DFT results

KNb3O6(TeO3)2 (Pbcm); r²SCAN; volume: 14.6 Å³/atom
Cs4CaF5 (I4/m, tetragonal); r²SCAN; volume: 29.0 Å³/atom
CsTe4Se2 (P1); r²SCAN+rVV10; volume: 37.5 Å³/atom
PaP2O6F2 (P-3m1, trigonal); r²SCAN+rVV10; volume: 13.8 Å³/atom